First-principles data

Compound & Case & Functional & Mean Rh–N_ring bond distance [angstrom] & Average Rh–OH bond length [angstrom] & Mean Rh–O(water) bond distance [angstrom] & Number of hydrogen bonds accepted from the solute by outer-shell water molecules & Number of hydrogen bonds accepted from outer-sphere water molecules \\
\hline
Rh(C₂H₃N₃)(OH)(H₂O)₄²⁺ (aq) & octahedral, singlet, ligand bound by 1 ring N, protonated at ring N; ligand, in any protonation state: 1,2,4-triazole & B3LYP-D4/C-PCM with 12 explicit outer waters & 1.998 & 2.018 & 2.071 & 9 & 4 \\